Relaxed structures from a DFT study of these cases:
- an O vacancy with added 2 F near the interface of amorphous HfO2 on amorphous InGaZnO4
- an O vacancy near the interface of amorphous HfO2 on amorphous InGaZnO4

They can include metastable forms and reference structures, such as a clean host or a free molecule. Learned potentials proposed many of the starting structures, and made any amorphous part.

A periodic cell (F2Ga20Hf40In20O159Zn20), relaxed in r2SCAN:
261
Lattice="11 0 0 0 11 0 0 0 26.3517" pbc="T T T"
O 7.914 1.017 0.043
O 6.095 8.398 0.071
In 1.744 9.335 0.238
O 5.184 0.11 0.494
O 4.396 5.736 0.462
Ga 0.887 4.369 0.723
O 3.456 8.29 0.712
In 9.532 2.21 0.875
O 10.403 5.639 0.937
Zn 5.252 2.05 1.009
O 0.216 8.003 1.113
O 7.633 9.778 1.541
Zn 7 7.519 1.591
O 7.201 5.442 1.679
In 4.852 9.593 1.846
O 0.759 10.326 1.846
In 1.897 1.069 1.926
In 9.712 9.609 1.854
Zn 7.287 0.613 2.044
O 0.773 2.873 1.993
O 1.861 5.393 1.992
O 3.68 2.172 2.211
O 6.665 2.447 2.334
Ga 8.999 5.536 2.268
In 3.643 6.628 2.251
O 8.808 7.482 2.305
Ga 0.642 6.786 2.456
O 9.277 0.874 2.625
O 9.24 3.685 2.656
O 5.388 7.771 2.784
Zn 2.953 3.794 2.893
Zn 6.196 4.23 2.872
O 3.209 10.46 2.857
O 1.968 7.845 3.14
O 5.861 10.895 3.39
O 4.519 4.892 3.458
Ga 1.605 9.634 3.581
Zn 4.235 0.953 3.728
O 10.471 5.958 3.664
Zn 8.147 2.472 3.84
In 0.116 3.873 3.799
O 10.354 9.33 3.922
O 1.236 0.651 4.099
O 7.687 6.02 4.52
In 9.15 7.64 4.517
In 10.202 0.418 4.588
O 2.008 4.025 4.588
In 5.817 7.224 4.759
Ga 6.856 10.414 4.83
O 3.694 6.843 4.919
O 6.771 3.299 5.013
O 7.319 8.69 4.984
O 8.178 0.719 5.216
O 10.208 2.659 5.198
O 3.74 1.755 5.399
O 2.067 9.454 5.441
In 3.67 4.827 5.542
Ga 7.277 4.834 5.87
In 2.027 0.648 6.098
Zn 5.431 2.194 6.057
Ga 3.009 8.024 6.106
O 5.977 0.118 6.306
O 5.653 5.63 6.304
O 9.932 7.551 6.475
O 10.97 10.769 6.487
O 4.771 8.491 6.687
Zn 0.413 8.824 6.766
Ga 10.634 3.076 6.945
Ga 7.733 1.003 7.079
O 0.082 4.791 7.414
O 8.346 4.913 7.374
O 1.843 7.438 7.385
Ga 4.887 10.164 7.452
O 1.002 1.95 7.613
O 3.294 4.493 7.561
Ga 9.769 6.121 7.571
O 6.46 2.276 7.688
Zn 5.561 6.983 7.717
O 3.151 10.74 7.71
O 9.19 2.189 7.761
O 8.461 10.61 8.042
Zn 1.756 5.616 8.071
In 10.402 0.405 8.424
O 7.198 7.28 8.676
O 0.616 9.553 8.821
In 7.786 3.49 8.905
O 5.76 10.431 9.017
Zn 2.006 2.299 9.185
Ga 4.198 4.547 9.247
O 4.487 6.463 9.22
In 7.553 9.209 9.236
O 10.252 6.687 9.314
Ga 2.396 10.023 9.267
Zn 5.475 1.387 9.444
O 3.924 2.693 9.575
O 6.085 4.502 9.992
Ga 10.897 8.347 10.042
O 2.397 5.384 10.092
O 3.64 8.933 10.056
O 2.139 0.494 10.287
O 7.149 1.98 10.252
O 10.099 0.932 10.386
In 6.305 6.619 10.547
Ga 3.141 7.141 10.514
O 9.012 3.977 10.573
O 9.277 9.051 10.572
Ga 9.615 5.704 10.759
O 1.316 2.777 10.962
O 1.382 7.891 11.041
O 6.496 8.771 11.069
Ga 4.931 9.821 11.175
O 5.028 0.657 11.309
In 8.312 0.68 11.322
Zn 0.635 0.59 11.557
In 3.377 1.857 11.592
Ga 1.685 4.437 11.635
O 8.168 6.443 11.601
Zn 6.762 3.369 11.675
O 4.515 6.746 11.827
O 10.982 5.244 11.9
O 3.441 3.929 12.214
In 9.872 3.241 12.44
In 8.56 8.449 12.502
O 0.283 9.918 12.549
O 7.919 2.186 12.842
Ga 4.429 5.276 12.877
Ga 1.064 8.293 12.937
O 4.318 9.424 12.887
O 7.948 10.494 12.938
O 6.174 4.561 13.119
O 10.702 1.5 13.162
O 2.582 0.997 13.309
O 2.017 6.68 13.407
O 10.377 7.497 13.373
O 1.046 3.875 13.596
Zn 7.75 5.789 13.707
Zn 5.607 8.381 13.736
O 7.269 7.617 13.861
Zn 10.267 10.65 13.949
O 9.314 4.593 13.987
Hf 0.195 5.736 14.121
Zn 3.283 10.351 14.178
Hf 1.334 2.066 14.445
Hf 7.332 0.922 14.509
O 4.267 5.524 14.721
O 1.901 8.855 14.724
O 5.557 2.178 14.816
Hf 5.632 4.145 15.298
Hf 3.033 7.169 15.279
O 8.877 10.819 15.297
O 0.583 0.265 15.505
O 4.771 8.238 15.503
O 8.283 2.304 15.692
O 1.592 5.734 15.736
O 6.027 10.814 15.669
O 2.723 2.575 15.845
O 7.237 5.192 15.819
O 10.939 2.72 15.892
O 10.127 5.939 15.919
O 3.259 10.819 16.074
Hf 9.185 4.156 16.185
Hf 4.498 1.336 16.436
Hf 9.86 1.085 16.52
Hf 1.36 9.704 16.692
O 7.672 7.906 16.79
Hf 6.035 9.137 16.945
O 5.071 3.677 17.08
O 10.87 8.209 17.081
O 2.491 7.819 17.155
Hf 0.55 6.295 17.406
Hf 1.658 3.199 17.51
O 10.794 4.221 17.647
O 10.37 10.545 17.744
Hf 7.063 6.227 17.835
O 5.828 1.327 17.972
O 8.353 4.559 17.971
O 5.343 7.391 18.009
Hf 9.129 8.74 18.088
O 7.585 10.079 18.231
O 9.289 1.883 18.297
O 3.376 2.159 18.305
O 1.963 5.021 18.367
O 2.174 10.188 18.4
O 4.99 9.898 18.564
O 0.91 1.809 18.713
Hf 5.22 2.972 19.062
O 8.265 7.154 19.147
Hf 3.641 8.407 19.051
F 6.048 4.979 19.156
Hf 9.778 3.676 19.348
O 10.639 6.109 19.338
Hf 9.993 0.393 19.637
Hf 6.395 0.166 19.692
Hf 2.609 0.737 19.707
O 1.775 7.709 19.74
O 10.13 9.119 19.862
O 6.957 2.325 20.025
F 3.586 5.434 19.99
O 4.606 1.222 20.34
Hf 1.492 5.728 20.336
O 8.611 4.674 20.624
O 3.055 9.876 20.633
O 8.269 10.978 20.633
O 0.723 0.175 20.739
O 0.436 4.03 20.694
O 9.841 2.093 20.781
O 4.39 7.683 20.789
O 5.011 3.721 21.027
Hf 9.301 6.583 20.954
Hf 0.896 9.068 21.049
O 2.407 2.178 21.282
O 6.067 9.999 21.467
Hf 7.157 3.569 21.63
O 0.183 7.067 21.731
Hf 4.529 5.765 21.809
O 7.985 7.866 21.784
Hf 0.505 2.257 21.853
O 2.438 5.877 22.135
O 6.518 5.442 22.156
Hf 4.234 9.237 22.288
Hf 8.001 9.8 22.306
Hf 4.172 2.268 22.363
O 10.152 9.589 22.537
O 2.145 8.676 22.638
O 4.047 0.233 22.859
O 6.148 2.304 22.934
O 9.015 5.798 22.913
O 8.52 3.106 23.162
O 5.066 7.434 23.192
O 4.11 4.28 23.257
O 0.71 0.829 23.46
O 0.356 3.385 23.514
Hf 1.489 6.99 23.519
Hf 7.278 6.795 23.559
O 8.583 0.223 23.903
O 7.358 8.812 24.057
O 3.285 2.116 24.325
Hf 9.673 4.408 24.298
Hf 10.437 10.457 24.344
O 6.151 0.28 24.593
Hf 7.37 1.968 24.552
O 0.068 6.027 24.644
O 3.954 9.293 24.578
O 2.933 6.364 24.749
Hf 4.149 0.251 24.918
O 5.903 5.824 24.863
O 0.61 8.651 24.892
Hf 1.221 2.082 25.025
Hf 4.034 4.35 25.24
O 8.449 6.346 25.319
Hf 4.573 7.418 25.36
O 8.3 3.546 25.645
O 5.593 3.074 25.743
Hf 7.291 10.012 25.787
O 10.796 0.845 25.899
O 10.773 3.393 25.92
Hf 10.13 7.286 25.89
O 9.315 9.293 25.886
O 2.292 3.693 26.045
O 2.387 0.411 26.14
Zn 6.94 4.859 26.206

A periodic cell (F2Ga20Hf40In20O159Zn20, charge +2), relaxed in r2SCAN:
261
Lattice="11 0 0 0 11 0 0 0 26.3517" pbc="T T T"
O 7.905 1.101 0.037
O 6.072 8.424 0.071
In 1.704 9.33 0.297
O 4.313 5.762 0.439
O 5.162 0.125 0.537
Ga 0.784 4.368 0.733
O 3.43 8.296 0.747
O 10.313 5.614 0.891
Zn 5.205 2.096 1.035
In 9.565 2.132 0.968
O 0.192 7.975 1.131
O 7.608 9.821 1.524
Zn 6.955 7.492 1.574
O 7.148 5.428 1.651
In 4.839 9.595 1.894
In 9.669 9.584 1.899
O 0.715 10.311 1.89
In 1.859 1.057 1.982
O 0.679 2.837 1.97
O 1.794 5.375 2
Zn 7.242 0.631 2.068
O 3.627 2.176 2.228
Ga 8.944 5.525 2.258
In 3.605 6.617 2.282
O 8.761 7.482 2.282
O 6.617 2.441 2.364
Ga 0.621 6.79 2.494
O 9.243 0.838 2.673
O 9.193 3.675 2.665
O 5.364 7.755 2.784
Zn 2.922 3.801 2.905
Zn 6.19 4.23 2.922
O 3.184 10.458 2.881
O 1.953 7.84 3.156
O 5.836 10.885 3.419
O 4.489 4.892 3.453
O 10.42 5.952 3.647
Ga 1.587 9.626 3.614
Zn 4.221 0.965 3.744
In 0.076 3.871 3.805
Zn 8.129 2.46 3.884
O 10.321 9.302 3.951
O 1.21 0.643 4.122
O 7.654 5.998 4.495
In 9.113 7.618 4.531
In 10.181 0.394 4.628
O 1.968 4.027 4.588
In 5.785 7.215 4.767
O 3.664 6.829 4.927
Ga 6.833 10.402 4.86
O 6.739 3.3 5.019
O 7.292 8.674 4.989
O 8.156 0.708 5.236
O 10.177 2.652 5.202
O 3.721 1.774 5.408
O 2.047 9.44 5.461
In 3.644 4.809 5.552
Ga 7.261 4.832 5.874
In 2.021 0.641 6.111
Zn 5.412 2.184 6.083
Ga 2.991 8.009 6.125
O 5.964 0.105 6.338
O 5.637 5.625 6.304
O 9.917 7.537 6.479
O 10.958 10.761 6.51
O 4.759 8.47 6.694
Zn 0.391 8.813 6.776
Ga 10.632 3.069 6.945
Ga 7.733 0.995 7.094
O 0.079 4.78 7.424
O 8.344 4.904 7.365
O 1.831 7.433 7.412
Ga 4.878 10.136 7.47
O 0.998 1.941 7.613
O 3.288 4.486 7.571
Ga 9.767 6.109 7.576
O 6.462 2.269 7.696
Zn 5.559 6.971 7.721
O 3.15 10.73 7.707
O 9.194 2.18 7.767
Zn 1.751 5.606 8.085
O 8.461 10.614 8.073
In 10.404 0.41 8.45
O 7.215 7.258 8.664
O 0.605 9.55 8.829
In 7.804 3.482 8.898
O 5.756 10.393 9.044
Zn 2.033 2.273 9.164
O 4.525 6.428 9.244
In 7.579 9.178 9.23
Ga 2.39 9.988 9.247
Ga 4.209 4.52 9.251
O 10.266 6.677 9.319
Zn 5.513 1.379 9.426
O 3.948 2.66 9.539
O 6.109 4.469 10.011
Ga 10.914 8.332 10.047
O 3.659 8.891 9.983
O 2.426 5.372 10.102
O 7.19 1.955 10.242
O 2.176 0.457 10.282
O 10.108 0.953 10.42
In 6.351 6.585 10.53
Ga 3.172 7.127 10.514
O 9.015 3.969 10.574
O 9.294 9.047 10.578
Ga 9.654 5.685 10.762
O 1.35 2.738 10.953
O 1.41 7.877 11.041
O 6.524 8.756 11.078
Ga 4.949 9.821 11.074
O 5.101 0.645 11.309
In 8.302 0.63 11.315
Zn 0.668 0.576 11.542
In 3.425 1.812 11.549
Ga 1.737 4.392 11.623
O 8.205 6.425 11.605
Zn 6.808 3.344 11.662
O 0.02 5.187 11.885
O 4.574 6.735 11.856
O 3.528 3.884 12.135
In 9.903 3.189 12.382
In 8.59 8.436 12.505
O 0.325 9.917 12.547
Ga 4.486 5.216 12.841
O 4.264 9.368 12.758
O 7.937 2.151 12.856
Ga 1.08 8.28 12.922
O 8.108 10.492 12.995
O 6.244 4.542 13.128
O 10.776 1.515 13.187
O 2.665 0.97 13.29
O 10.406 7.453 13.329
O 2.046 6.654 13.406
Zn 5.554 8.224 13.468
O 1.196 3.883 13.563
Zn 7.859 5.807 13.671
O 7.258 7.616 13.839
Zn 10.27 10.661 13.91
O 9.41 4.553 13.959
Hf 0.251 5.697 14.081
Zn 3.263 10.268 14.076
Hf 1.435 2.075 14.399
Hf 7.447 0.938 14.56
O 4.297 5.472 14.68
O 1.885 8.801 14.715
O 5.67 2.231 15.009
Hf 3.025 7.094 15.243
Hf 5.764 4.22 15.253
O 4.773 8.149 15.341
O 8.972 10.828 15.361
O 0.701 0.269 15.482
O 8.444 2.323 15.673
O 7.402 5.265 15.71
O 6.097 10.791 15.652
O 2.904 2.541 15.787
O 1.68 5.616 15.772
O 0.113 2.753 15.887
O 10.228 5.976 15.879
O 3.363 10.662 15.997
Hf 9.282 4.191 16.154
Hf 4.519 1.189 16.413
Hf 10.029 1.101 16.509
Hf 5.902 9.028 16.736
Hf 1.385 9.694 16.672
O 7.594 7.987 16.835
O 2.485 7.821 17.128
O 10.876 8.223 17.092
O 5.441 4.38 17.202
Hf 1.821 3.335 17.397
Hf 0.634 6.344 17.399
O 10.919 4.289 17.601
Hf 6.969 6.144 17.802
O 10.545 10.566 17.771
O 6 1.441 17.894
O 8.383 4.539 17.925
O 5.259 7.393 17.971
Hf 9.14 8.73 18.072
O 3.608 2.213 18.179
O 9.417 1.942 18.251
O 2.315 10.245 18.332
O 2.109 5.108 18.406
O 5.162 9.965 18.463
O 7.989 10.36 18.472
O 1.108 1.981 18.628
Hf 5.487 3.13 18.791
Hf 3.655 8.519 19.035
O 8.256 7.106 19.069
Hf 9.925 3.74 19.297
O 10.717 6.094 19.324
F 6.236 5.041 19.48
Hf 9.818 0.396 19.59
Hf 2.533 0.836 19.637
Hf 6.525 0.211 19.673
O 1.796 7.774 19.741
O 10.021 8.954 19.912
O 6.977 2.406 20.07
F 3.734 5.149 20.262
Hf 1.563 5.737 20.333
O 4.594 1.39 20.47
O 0.637 0.121 20.552
O 4.496 2.885 20.57
O 8.725 4.718 20.55
O 3.175 10.031 20.58
O 9.868 2.142 20.688
O 0.54 4.038 20.72
O 8.249 0.117 20.839
O 4.334 7.721 20.767
Hf 9.299 6.658 20.871
Hf 0.807 9.081 21.025
O 2.323 1.969 21.424
O 6.037 10.055 21.398
Hf 7.429 3.597 21.674
O 0.14 7.094 21.746
O 7.926 7.832 21.791
Hf 0.441 2.279 21.906
Hf 4.477 5.991 21.997
O 6.38 5.288 22.132
O 2.411 6.01 22.147
Hf 4.193 9.334 22.271
Hf 7.972 9.77 22.347
Hf 4.094 2.237 22.543
O 2.108 8.768 22.584
O 10.109 9.577 22.551
O 8.881 5.667 22.848
O 6.144 2.446 22.885
O 4.053 0.248 22.959
O 8.709 2.92 23.096
O 4.04 4.252 23.164
O 5.079 7.562 23.185
O 0.631 0.841 23.48
Hf 1.42 7.09 23.527
O 0.397 3.422 23.55
Hf 7.249 6.775 23.562
O 8.532 0.165 23.963
O 7.323 8.801 24.072
Hf 9.657 4.418 24.287
O 3.241 2.12 24.435
Hf 10.409 10.436 24.378
Hf 7.383 1.956 24.503
O 6.108 0.331 24.62
O 0.007 6.061 24.608
O 3.869 9.303 24.624
O 2.921 6.402 24.673
O 5.808 5.857 24.815
O 0.596 8.664 24.912
Hf 4.107 0.228 25.04
Hf 1.154 2.075 25.064
Hf 3.92 4.394 25.211
O 8.402 6.424 25.267
O 8.13 3.662 25.422
Hf 4.529 7.459 25.415
O 5.461 3.165 25.799
Hf 7.286 10.043 25.794
O 10.774 0.798 25.931
O 10.644 3.348 25.93
Hf 10.081 7.287 25.91
O 9.293 9.291 25.904
O 2.174 3.758 26.012
O 2.342 0.408 26.201
Zn 6.77 4.818 26.208

A periodic cell (F2Ga20Hf40In20O159Zn20, charge +1, net moment 1 μB), relaxed in r2SCAN:
261
Lattice="11 0 0 0 11 0 0 0 26.3517" pbc="T T T"
O 7.903 1.004 0.093
O 6.103 8.42 0.097
In 1.745 9.342 0.218
O 5.193 0.133 0.498
O 4.389 5.756 0.467
Ga 0.892 4.381 0.721
O 3.453 8.3 0.712
In 9.551 2.232 0.878
O 10.405 5.65 0.937
Zn 5.228 2.085 0.994
O 0.214 8.014 1.109
Zn 6.968 7.466 1.583
O 7.62 9.823 1.57
O 7.193 5.418 1.692
In 4.846 9.594 1.825
In 9.732 9.618 1.839
O 0.781 10.328 1.849
In 1.898 1.08 1.92
Zn 7.264 0.643 2.006
O 0.754 2.872 1.984
O 1.855 5.395 2.004
O 3.679 2.183 2.208
O 6.691 2.447 2.302
Ga 9.002 5.543 2.258
In 3.645 6.629 2.261
O 8.776 7.503 2.264
Ga 0.645 6.8 2.452
O 9.255 0.869 2.619
O 9.242 3.693 2.655
O 5.386 7.784 2.788
Zn 2.957 3.804 2.896
Zn 6.23 4.217 2.95
O 3.237 10.472 2.869
O 1.973 7.853 3.134
O 5.905 10.949 3.348
O 4.527 4.88 3.462
O 10.449 5.983 3.646
Ga 1.633 9.643 3.578
Zn 4.244 0.97 3.723
In 0.117 3.889 3.797
Zn 8.207 2.47 3.879
O 10.329 9.328 3.905
O 1.238 0.647 4.096
O 7.676 6.032 4.515
In 9.137 7.647 4.519
In 10.21 0.398 4.595
O 2.002 4.027 4.585
In 5.803 7.239 4.774
Ga 6.867 10.431 4.813
O 3.684 6.833 4.904
O 6.766 3.322 4.966
O 7.311 8.705 4.96
O 8.185 0.728 5.214
O 10.19 2.662 5.181
O 3.741 1.768 5.388
O 2.074 9.453 5.434
In 3.666 4.822 5.55
Ga 7.275 4.844 5.87
In 2.032 0.641 6.1
Zn 5.432 2.195 6.054
Ga 3.002 8.014 6.097
O 5.964 0.118 6.277
O 5.648 5.628 6.301
O 9.922 7.544 6.474
O 10.973 10.758 6.488
O 4.774 8.473 6.67
Zn 0.407 8.812 6.777
Ga 10.629 3.068 6.938
Ga 7.742 0.994 7.083
O 0.083 4.783 7.395
O 8.348 4.895 7.366
O 1.839 7.426 7.374
Ga 4.891 10.151 7.432
O 1 1.941 7.6
O 3.295 4.484 7.565
Ga 9.768 6.109 7.569
O 6.472 2.274 7.667
Zn 5.552 6.971 7.727
O 3.155 10.722 7.702
O 9.194 2.177 7.763
O 8.467 10.592 8.028
Zn 1.753 5.604 8.078
In 10.403 0.394 8.436
O 7.198 7.261 8.673
O 0.615 9.536 8.816
In 7.783 3.479 8.912
O 5.771 10.421 8.99
Zn 2.007 2.281 9.173
O 4.492 6.443 9.231
In 7.56 9.19 9.225
Ga 4.195 4.527 9.259
O 10.259 6.663 9.313
Ga 2.399 9.998 9.26
Zn 5.476 1.364 9.438
O 3.929 2.663 9.555
O 6.086 4.48 10.005
Ga 10.901 8.327 10.04
O 3.647 8.909 10.047
O 2.402 5.364 10.092
O 2.129 0.467 10.277
O 7.142 1.962 10.253
O 10.078 0.922 10.4
Ga 3.147 7.119 10.529
O 9.01 3.958 10.572
In 6.313 6.602 10.552
O 9.278 9.03 10.562
Ga 9.626 5.682 10.764
O 1.329 2.751 10.954
O 1.387 7.877 11.04
O 6.505 8.764 11.062
Ga 4.931 9.791 11.168
O 5.031 0.625 11.301
In 8.283 0.649 11.332
Zn 0.626 0.561 11.554
In 3.374 1.827 11.573
Ga 1.704 4.406 11.638
O 8.176 6.422 11.602
Zn 6.753 3.352 11.692
O 4.527 6.721 11.841
O 10.993 5.2 11.893
O 3.478 3.901 12.175
In 9.869 3.203 12.421
In 8.577 8.43 12.498
O 0.265 9.897 12.55
O 7.894 2.151 12.862
Ga 4.451 5.237 12.885
Ga 1.05 8.269 12.935
O 4.32 9.395 12.88
O 8 10.474 12.971
O 10.725 1.495 13.174
O 6.185 4.531 13.158
O 2.6 0.967 13.3
O 2.019 6.654 13.4
O 10.375 7.454 13.352
O 1.111 3.855 13.586
Zn 7.774 5.763 13.713
Zn 5.602 8.343 13.728
O 7.268 7.597 13.841
Zn 10.24 10.65 13.94
O 9.352 4.55 13.973
Hf 0.21 5.697 14.106
Zn 3.236 10.297 14.146
Hf 1.371 2.054 14.442
Hf 7.349 0.924 14.562
O 4.258 5.501 14.722
O 1.868 8.818 14.712
O 5.577 2.219 15.01
Hf 3.014 7.139 15.273
O 8.879 10.818 15.332
Hf 5.644 4.193 15.38
O 0.594 0.247 15.498
O 4.768 8.192 15.487
O 8.341 2.297 15.7
O 7.313 5.199 15.75
O 1.603 5.688 15.742
O 6.009 10.786 15.667
O 2.804 2.551 15.836
O 0.011 2.72 15.907
O 10.145 5.927 15.897
O 3.232 10.727 16.049
Hf 9.195 4.159 16.183
Hf 9.907 1.079 16.53
Hf 4.467 1.204 16.465
Hf 1.326 9.675 16.698
O 7.623 7.829 16.814
Hf 6.025 9.088 16.939
O 2.454 7.81 17.145
O 10.829 8.191 17.085
O 5.337 4.233 17.31
Hf 0.542 6.293 17.397
Hf 1.675 3.224 17.475
O 10.785 4.222 17.655
O 10.37 10.525 17.755
O 5.859 1.439 17.943
Hf 6.96 6.121 17.85
O 8.321 4.519 17.972
O 5.286 7.418 18.035
Hf 9.08 8.681 18.098
O 7.558 10.046 18.227
O 9.318 1.865 18.305
O 3.454 2.239 18.261
O 1.96 5.034 18.364
O 2.168 10.192 18.389
O 4.948 9.979 18.488
O 0.982 1.819 18.671
Hf 3.626 8.439 19.037
Hf 5.264 3.077 19.062
O 8.228 7.101 19.143
O 10.645 6.122 19.337
Hf 9.771 3.667 19.35
F 6.198 5.132 19.51
Hf 9.973 0.365 19.64
Hf 6.378 0.208 19.657
Hf 2.63 0.761 19.677
O 1.779 7.72 19.736
O 10.096 9.085 19.877
O 6.974 2.373 20.015
F 3.597 5.424 19.973
O 4.618 1.237 20.32
Hf 1.494 5.727 20.322
O 3.056 9.9 20.622
O 8.241 10.992 20.62
O 0.722 0.173 20.712
O 0.455 4.018 20.679
O 8.658 4.674 20.662
O 9.851 2.08 20.776
O 4.379 7.702 20.779
Hf 9.293 6.605 20.936
O 4.998 3.715 21.039
Hf 0.899 9.072 21.03
O 2.413 2.162 21.272
O 6.051 10.014 21.442
Hf 7.164 3.601 21.631
O 0.182 7.081 21.732
Hf 0.511 2.254 21.84
Hf 4.54 5.784 21.785
O 7.965 7.876 21.789
O 2.451 5.898 22.12
O 6.511 5.436 22.215
Hf 4.232 9.248 22.272
Hf 7.977 9.807 22.29
Hf 4.17 2.277 22.356
O 10.118 9.624 22.537
O 2.136 8.695 22.632
O 4.049 0.242 22.86
O 6.154 2.318 22.934
O 9.016 5.824 22.927
O 8.521 3.115 23.162
O 5.058 7.447 23.189
O 4.103 4.296 23.251
O 0.704 0.832 23.464
O 0.355 3.389 23.503
Hf 1.485 7 23.498
Hf 7.279 6.801 23.569
O 8.558 0.234 23.944
O 7.342 8.828 24.059
O 3.279 2.13 24.321
Hf 9.679 4.416 24.288
Hf 10.431 10.469 24.34
Hf 7.362 1.984 24.538
O 6.14 0.3 24.596
O 0.071 6.04 24.644
O 3.947 9.306 24.589
O 2.932 6.377 24.747
Hf 4.136 0.265 24.91
O 5.9 5.848 24.883
O 0.591 8.67 24.887
Hf 1.217 2.099 25.018
Hf 4.025 4.373 25.227
O 8.442 6.349 25.339
Hf 4.563 7.429 25.356
O 5.597 3.099 25.738
O 8.307 3.533 25.65
Hf 7.28 10.022 25.759
O 10.783 0.867 25.905
O 10.779 3.418 25.912
Hf 10.124 7.29 25.889
O 9.3 9.307 25.915
O 2.298 3.701 26.049
O 2.381 0.423 26.14
Zn 6.929 4.841 26.208
